Relaxed structures from a DFT study of interstitial O near the interface of Al2O3 on 4H-SiC(0001)

They can include metastable forms and reference structures, such as a clean host or a free molecule. Learned potentials proposed many of the starting structures, and made any amorphous part.

A periodic cell (Al100C150H8O163Si150), relaxed in HSE06:
571
Lattice="10.6706 11.0892 0 -11.5242 11.0892 0 0.2194 0.2714 24.2736" pbc="T T T"
C -3.354 11.869 0.12
C -3.791 3.72 0.218
C 4.264 4.43 0.177
C -4.619 6.63 0.224
C 0.42 8.181 0.198
C -5.522 9.603 0.194
C 5.573 9.616 0.204
C 7.726 11.867 0.154
C -1.209 14.155 0.224
C -4.22 14.825 0.214
C 3.844 15.505 0.184
C -5.046 17.74 0.233
C 0.001 19.269 0.223
C 1.283 5.216 0.347
C -7.683 7.487 0.299
C 3.427 7.506 0.267
C -2.433 8.887 0.259
C -8.521 10.428 0.343
C 2.566 10.456 0.263
C -11.454 11.152 0.315
C -0.383 11.161 0.292
C -6.357 12.587 0.303
C 4.733 12.584 0.327
C -9.307 13.381 0.344
C -2.845 20 0.256
C -0.817 2.993 0.398
C -1.648 5.941 0.409
C 1.775 13.405 0.373
C 0.853 16.304 0.371
C -2.075 17.054 0.436
Si -6.367 6.166 0.774
Si 4.73 6.176 0.768
Si -4.215 8.377 0.799
Si 6.885 8.392 0.799
Si -5.047 11.338 0.796
Si 6.037 11.333 0.832
Si -2.931 13.595 0.79
Si -5.93 14.344 0.83
Si -2.558 2.479 0.893
Si -3.381 5.42 0.909
Si 1.699 6.996 0.858
Si -7.178 9.172 0.929
Si 3.905 9.195 0.907
Si 0.857 9.876 0.881
Si -2.11 10.662 0.856
Si 8.985 10.667 0.859
Si 0.019 12.911 0.887
Si 5.167 14.338 0.85
Si -3.805 16.523 0.909
Si 1.269 18.074 0.887
Si 0.444 20.933 0.934
Si 0.468 1.792 0.984
Si 2.628 4.032 0.978
Si -1.193 7.674 0.988
Si -8.017 12.13 0.994
Si 3.045 12.139 0.984
Si 2.197 15.123 1.004
Si -1.623 18.771 0.996
Si -0.389 4.72 1.06
Si -0.829 15.811 1.058
C -6.369 6.206 2.713
C 4.729 6.213 2.706
C -4.2 8.418 2.718
C 6.902 8.428 2.718
C -5.064 11.37 2.721
C 6.029 11.371 2.745
C -2.934 13.596 2.724
C -5.931 14.343 2.744
C 0.497 1.776 2.837
C -2.526 2.499 2.79
C 2.606 4.004 2.833
C -3.372 5.452 2.794
C 1.745 6.952 2.768
C -1.224 7.684 2.841
C -7.213 9.183 2.797
C 3.878 9.191 2.78
C -10.198 9.903 2.808
C 0.903 9.905 2.773
C -2.084 10.651 2.755
C 9.024 10.659 2.759
C -8.057 12.13 2.838
C 3.034 12.128 2.829
C 0.054 12.877 2.781
C 5.165 14.34 2.759
C -3.801 16.546 2.794
C 1.311 18.037 2.79
C -0.386 4.723 2.889
C 2.18 15.098 2.851
C -0.816 15.815 2.889
C -1.654 18.782 2.85
Si -1.241 1.283 3.427
Si -2.112 4.222 3.449
Si -5.089 4.978 3.395
Si 3.041 5.742 3.407
Si -2.946 7.186 3.41
Si -5.917 7.927 3.369
Si 5.178 7.935 3.358
Si -8.916 8.667 3.429
Si 2.178 8.675 3.41
Si -0.808 9.424 3.415
Si -3.79 10.146 3.375
Si 7.309 10.149 3.385
Si -6.755 10.893 3.42
Si 4.33 10.893 3.421
Si 1.317 11.629 3.417
Si -1.665 12.377 3.393
Si -4.641 13.103 3.361
Si 6.439 13.098 3.401
Si -7.617 13.864 3.433
Si 3.473 13.861 3.437
Si -2.538 15.307 3.433
Si -5.515 16.069 3.385
Si 2.612 16.829 3.422
Si -3.374 18.277 3.413
Si -1.237 20.511 3.438
Si 0.911 3.501 3.476
Si 0.057 6.464 3.462
Si -9.761 11.62 3.452
Si 0.474 14.584 3.464
Si -0.378 17.55 3.469
C 0.909 3.499 5.344
C -2.094 4.235 5.329
C 3.039 5.728 5.302
C 0.054 6.46 5.335
C -2.944 7.197 5.3
C -5.924 7.934 5.276
C 5.173 7.938 5.268
C 2.183 8.673 5.302
C -0.804 9.425 5.301
C -3.793 10.149 5.276
C 7.307 10.152 5.283
C -6.774 10.894 5.305
C 4.32 10.893 5.305
C -9.764 11.627 5.327
C 1.326 11.631 5.305
C -1.661 12.378 5.292
C 9.439 12.377 5.315
C -4.648 13.107 5.271
C 6.442 13.106 5.297
C -7.627 13.856 5.317
C 3.468 13.854 5.319
C 0.479 14.586 5.337
C -2.523 15.322 5.319
C -5.51 16.073 5.284
C 5.589 16.072 5.292
C 2.613 16.818 5.313
C -0.376 17.549 5.342
C -3.372 18.287 5.303
C 1.757 19.761 5.316
C -1.233 20.516 5.319
Si 0.479 1.771 5.949
Si 2.619 4.002 5.941
Si -3.375 5.476 5.929
Si 4.747 6.219 5.92
Si 1.761 6.952 5.943
Si -1.235 7.699 5.927
Si -4.223 8.43 5.919
Si 6.873 8.43 5.919
Si -7.201 9.167 5.927
Si 3.893 9.166 5.922
Si 0.904 9.905 5.928
Si -2.091 10.653 5.915
Si 9.006 10.651 5.933
Si -5.067 11.383 5.913
Si 6.025 11.38 5.923
Si -8.053 12.126 5.934
Si 3.035 12.125 5.927
Si 0.047 12.86 5.935
Si -2.95 13.599 5.925
Si 8.145 13.601 5.939
Si -5.915 14.349 5.918
Si 5.176 14.349 5.929
Si 2.187 15.089 5.94
Si -0.811 15.819 5.947
Si -3.802 16.563 5.923
Si 4.32 17.307 5.929
Si -1.665 18.786 5.935
Si 0.479 20.991 5.945
Si -0.381 4.733 5.952
Si 1.332 18.039 5.952
C 0.482 1.772 7.826
C 2.618 3.999 7.824
C -0.379 4.732 7.829
C -3.363 5.484 7.808
C 4.748 6.22 7.81
C 1.76 6.945 7.825
C -1.233 7.703 7.802
C -4.226 8.433 7.805
C 6.871 8.433 7.806
C -7.208 9.171 7.819
C 3.889 9.17 7.814
C 0.909 9.899 7.811
C -2.091 10.655 7.798
C 9.005 10.656 7.812
C -5.077 11.381 7.797
C 6.018 11.379 7.804
C -8.057 12.131 7.813
C 3.037 12.129 7.807
C 0.054 12.86 7.817
C -2.953 13.603 7.813
C 8.143 13.604 7.822
C -5.911 14.355 7.804
C 5.183 14.356 7.812
C 2.189 15.088 7.824
C -0.808 15.82 7.827
C -3.79 16.572 7.804
C 4.321 17.31 7.816
C 1.332 18.034 7.832
C -1.661 18.792 7.809
C 0.482 20.988 7.823
Si -0.814 2.999 8.439
Si -1.658 5.985 8.444
Si 0.475 8.174 8.447
Si -2.52 8.93 8.435
Si 8.575 8.928 8.443
Si 2.61 10.409 8.448
Si -0.374 11.128 8.429
Si -3.384 11.875 8.436
Si 7.712 11.876 8.445
Si -6.345 12.627 8.425
Si 4.749 12.626 8.425
Si 1.765 13.361 8.446
Si -1.242 14.087 8.434
Si -7.194 15.582 8.439
Si 3.899 15.583 8.443
Si -2.086 17.072 8.444
Si -0.801 22.218 8.44
Si 1.331 5.221 8.461
Si -4.639 6.708 8.455
Si 3.465 7.446 8.452
Si -5.501 9.66 8.458
Si 5.595 9.657 8.459
Si -8.485 10.411 8.455
Si -9.329 13.363 8.451
Si -4.211 14.864 8.455
Si 6.885 14.866 8.46
Si 0.902 16.309 8.462
Si -5.065 17.796 8.452
Si 3.038 18.537 8.457
Si 0.046 19.261 8.456
C -0.827 2.986 10.314
C -1.64 6.004 10.312
C -4.633 6.705 10.336
C 3.455 7.443 10.347
C 0.484 8.163 10.339
C -2.525 8.939 10.31
C 8.571 8.94 10.318
C -0.369 11.116 10.308
C -3.407 11.871 10.329
C 7.69 11.873 10.339
C -6.346 12.643 10.294
C 4.75 12.642 10.293
C -1.253 14.075 10.311
C -7.194 15.577 10.331
C 3.902 15.578 10.334
C -2.068 17.093 10.313
C -5.059 17.794 10.335
C 0.056 19.251 10.346
C -0.796 22.206 10.319
C 1.329 5.206 10.363
C -5.514 9.655 10.361
C 5.584 9.653 10.361
C -8.488 10.427 10.357
C 2.61 10.425 10.351
C -9.325 13.371 10.358
C 1.772 13.369 10.353
C -4.2 14.889 10.369
C 6.896 14.891 10.372
C 0.901 16.294 10.365
C 3.028 18.534 10.352
Si 0.474 1.763 10.9
Si 2.628 4.006 10.946
Si -0.409 4.726 10.936
Si 4.764 6.22 10.939
Si 0.907 9.882 10.943
Si -2.099 10.658 10.899
Si 8.998 10.658 10.908
Si 0.047 12.85 10.893
Si -2.969 13.592 10.893
Si 8.128 13.596 10.898
Si -5.899 14.356 10.919
Si 5.196 14.357 10.918
Si 2.199 15.092 10.945
Si -0.838 15.816 10.937
Si 4.337 17.31 10.941
Si 0.48 20.97 10.949
Si -3.311 5.549 11.032
Si 1.753 6.921 10.963
Si -1.24 7.727 10.954
Si -4.223 8.424 10.99
Si 6.873 8.422 10.994
Si -7.221 9.168 10.958
Si 3.875 9.165 10.951
Si -5.121 11.384 10.975
Si 5.974 11.382 10.975
Si -8.033 12.158 10.958
Si 3.064 12.155 10.954
Si -3.738 16.637 11.032
Si 1.326 18.009 10.967
Si -1.668 18.814 10.961
H 0.494 1.721 12.375
H 4.734 6.195 12.429
H 0.072 12.801 12.367
H 4.308 17.283 12.432
O -0.52 4.657 12.517
O -2.015 10.745 12.53
O 9.081 10.746 12.54
O -0.952 15.758 12.518
O 2.786 4.026 12.625
O 1.836 6.879 12.625
O -1.345 7.909 12.605
O -4.185 8.294 12.586
O 6.91 8.293 12.591
O -7.349 9.265 12.609
O 3.748 9.257 12.603
O 0.89 9.689 12.586
O -5.35 11.437 12.602
O 5.747 11.428 12.602
O 3.211 12.246 12.628
O -7.889 12.256 12.633
O -3.084 13.526 12.551
O 8.018 13.543 12.56
O -5.907 14.286 12.59
O 5.188 14.285 12.588
O 2.356 15.111 12.623
O 1.415 17.966 12.629
O -1.775 18.997 12.612
O 0.46 20.772 12.591
O -3.095 5.725 12.657
O -3.526 16.816 12.657
Al -2.977 7.444 13.541
Al -6.85 10.84 13.477
Al 4.247 10.83 13.466
Al -3.407 18.53 13.55
Al -7.499 14.005 13.554
Al 3.593 14.002 13.552
Al -1.728 4.1 13.659
Al 2.017 8.496 13.664
Al -0.924 9.453 13.675
Al -1.957 12.146 13.737
Al 9.143 12.143 13.749
Al -4.609 13.464 13.743
Al -2.153 15.199 13.666
Al 1.59 19.595 13.671
Al -1.351 20.539 13.684
Al 6.483 13.471 13.751
Al 2.556 5.427 13.931
Al 2.134 16.53 13.921
O -1.187 13.714 14.124
O -0.767 2.623 14.151
O -0.609 11.135 14.394
O 10.484 11.131 14.408
O -3.351 3.789 14.58
O -2.398 8.933 14.592
O 2.726 10.148 14.591
O -8.38 10.162 14.594
O -3.564 12.131 14.589
O 7.532 12.132 14.592
O -6.39 13.051 14.636
O 4.719 13.058 14.629
O -3.77 14.873 14.569
O -2.82 20.012 14.608
O 3.933 4.401 14.727
O 2.882 7.094 14.717
O 3.511 15.499 14.716
O 2.451 18.194 14.722
O 0.484 8.79 14.765
O 0.055 19.889 14.775
Al -10.005 11.065 14.884
Al 1.101 11.063 14.853
O -9.499 12.779 14.889
O 1.617 12.779 14.851
O 0.847 15.657 14.94
O 1.268 4.561 14.958
O -1.319 5.231 15.036
Al 0.296 13.905 15.034
Al 0.708 2.814 15.073
O -5.946 10.47 15.125
O 5.15 10.484 15.129
O -1.75 16.315 15.057
O -3.453 6.843 15.225
O -3.88 17.925 15.232
Al -3.126 5.161 15.703
Al -3.581 16.237 15.718
Al -4.425 11.211 15.767
Al 6.683 11.202 15.768
Al 0.143 5.506 15.974
Al -0.274 16.596 15.965
Al -7.28 9.645 16.064
Al 3.83 9.629 16.06
Al -2.961 8.43 16.192
Al 4.314 12.48 16.234
Al -3.363 19.492 16.213
Al -6.792 12.505 16.258
Al -7.073 15.494 16.412
Al 4.013 15.503 16.402
Al 2.849 7.175 16.474
Al 2.407 18.278 16.48
O 0.979 6.912 16.602
Al 0.383 8.636 16.59
O -10.503 10.709 16.634
O 0.605 10.696 16.6
O -0.526 13.5 16.616
O 0.543 18.005 16.613
Al -0.044 19.739 16.6
O -0.125 2.42 16.665
O -5.277 15.479 16.698
O 5.797 15.492 16.748
O -6.584 8.043 16.826
O 4.543 8.018 16.808
O -8.799 8.91 16.844
O 2.328 8.895 16.859
O 7.367 10.04 16.888
O -3.727 10.053 16.882
O -5.125 12.499 16.872
O 5.972 12.491 16.879
O -7.619 11.147 17.025
O 3.477 11.134 17.019
O -1.399 8.473 17.124
O 3.63 13.88 17.124
O -1.81 19.593 17.147
O -7.471 13.891 17.163
O 2.822 16.642 17.248
O -2.196 5.118 17.296
O 3.259 5.551 17.258
O -2.647 16.164 17.319
Al -0.164 12.058 17.544
Al 0.261 0.974 17.587
O 0.349 4.739 17.637
Al -4.621 14.058 17.648
O -0.075 15.812 17.617
O -3.836 7.527 17.677
Al 6.402 14.062 17.681
Al -1.466 14.667 17.724
O -4.215 18.562 17.703
Al -1.067 3.612 17.758
Al 1.927 10.469 17.846
Al -9.157 10.467 17.871
O -2.942 13.686 18
O 8.086 13.759 18.064
Al -5.493 7.835 18.208
Al 5.643 7.801 18.188
Al -2.47 6.564 18.284
Al 1.885 5.188 18.41
O -9.653 12.206 18.41
O 1.432 12.215 18.362
Al 1.454 16.269 18.401
Al -2.872 17.581 18.357
O -1.369 11.213 18.537
O 0.59 9.08 18.593
O 9.672 11.28 18.572
Al -8.224 13.238 18.634
Al 2.863 13.221 18.57
O 0.152 20.198 18.64
Al -3.977 10.336 18.67
Al 7.1 10.345 18.667
Al -1.189 9.134 18.932
O -5.557 9.526 18.921
O 5.53 9.507 18.87
Al -1.637 20.18 18.969
O 2.363 3.578 19.207
O -0.881 13.714 19.217
O 1.954 14.657 19.195
O -0.523 2.691 19.271
O -8.356 9.987 19.345
O -5.242 14.606 19.276
O -1.293 7.297 19.382
O 2.65 10.063 19.384
Al -2.354 12.54 19.363
Al 8.685 12.595 19.381
O 5.712 14.572 19.35
O -1.701 18.365 19.414
O -5.795 6.504 19.503
O 5.402 6.484 19.501
O -4.086 11.913 19.5
O 6.916 11.938 19.52
O -6.892 12.348 19.544
O 4.168 12.283 19.473
O 1.75 6.523 19.634
O 8.168 9.34 19.601
O -2.871 9.369 19.606
O -3.07 5.638 19.668
Al -6.779 10.546 19.734
Al 4.291 10.464 19.691
O 1.256 17.518 19.668
Al 1.827 8.427 19.78
O -3.357 16.64 19.777
Al -4.684 5.154 19.917
Al 1.334 19.55 19.855
Al -5.015 16.228 19.957
Al 0.968 2.914 20.128
Al 0.592 13.929 20.105
Al 5.476 13.153 20.44
O 3.481 8.212 20.532
Al -5.603 13.322 20.483
O -7.807 8.092 20.684
Al -1.811 6.383 20.826
Al -2.076 17.409 20.924
O -1.359 20.785 20.944
O 1.289 1.38 21.035
O 0.705 4.382 21.034
Al 4.492 6.953 21.03
O -0.837 9.689 21.012
O 1.094 12.456 21.044
Al -6.7 6.89 21.071
O -1.885 12.229 21.181
O 9.071 12.228 21.19
O 0.266 15.262 21.197
Al 1.619 5.909 21.374
Al 8.479 9.216 21.401
Al -2.579 9.252 21.402
Al 10.56 11.352 21.42
Al 1.094 16.898 21.413
O 1.4 8.847 21.524
O -6.619 10.292 21.485
O 4.503 10.369 21.458
Al -0.365 11.37 21.505
O -6.754 14.14 21.507
O 0.907 20.276 21.536
O 3.444 5.601 21.618
O 3.981 13.641 21.607
O 2.988 16.543 21.605
O -2.892 7.491 21.673
O -0.468 17.957 21.721
O -3.19 18.534 21.746
O -4.707 5.165 21.762
O -0.191 6.723 21.767
O 5.784 7.922 21.843
O -4.205 13.471 21.753
O 6.737 13.453 21.796
O -4.994 16.323 21.786
O -2.026 4.879 21.878
O -5.425 7.876 21.886
Al 3.027 9.319 22.023
O -3.844 10.389 21.97
O 7.241 10.382 21.992
O -2.248 15.823 22.03
Al -8.088 9.315 22.076
Al 2.559 12.526 22.128
Al -0.337 4.704 22.448
Al -3.25 12.059 22.363
Al 7.77 12.07 22.413
Al -3.457 3.981 22.506
Al -0.048 8.488 22.518
Al -5.351 9.603 22.498
Al 5.729 9.614 22.513
Al -3.851 15.079 22.515
Al -0.429 19.607 22.536
Al -4.238 6.796 22.557
Al -9.43 12.261 22.605
Al 3.515 15.146 22.621
Al -7.535 15.212 22.571
Al -4.599 17.914 22.58
Al -0.673 15.301 22.738
O 2.713 10.936 23.031
O 3.603 8.101 23.133
O -1.753 9.132 23.137
O -8.412 10.883 23.129
O -11.015 11.546 23.124
O -8.858 13.833 23.134
O -2.135 20.325 23.133
O -0.616 3.179 23.233
O 1.263 5.324 23.19
O -7.625 8.023 23.171
O -0.042 11.441 23.155
O 2.183 13.891 23.195
O 0.795 16.354 23.23
H 4.935 12.848 23.506
H -6.225 12.863 23.483
H -1.442 6.326 23.598
H -1.803 17.368 23.622
